crystal, space group, system, method, remark, result
Sn3S4Te2, P3m1, -, HSE06+D3(BJ), doubtful: it includes the strain energy of another functional's geometry, formation energy -0.35 eV per atom
CuAsN2, Fdd2, I-4 order, SCAN, doubtful: it includes the strain energy of another functional's geometry, energy relative to the I-42d order -0.003 meV/atom
In4B3P7, Imm2, -, PET-MAD-S 1.6 (machine-learned potential), without LO-TO splitting, highest zone-center phonon 649 cm⁻¹
Cu5PO4Te, P4/nmm, -, r2SCAN+D4, -, lowest optical phonon at the zone centre (negative if imaginary) -51.67 cm⁻¹
Ge3SSe3Te2, P3m1, -1.2% biaxial strain in the (0001) plane, r2SCAN+D3(BJ), -, volume 23.5 Å³ per atom
Si2AsP, Amm2, -, PET-MAD-S 1.6 (machine-learned potential), -, volume 17.1 Å³ per atom
Al2NiCo, P4/mmm, -, EAM (force field), -, volume 13.2 Å³ per atom
Al3Cu3Ag, I4mm, -, BLYP, -, density of states within about 0.2 eV of the Fermi level 0.213 states/eV per atom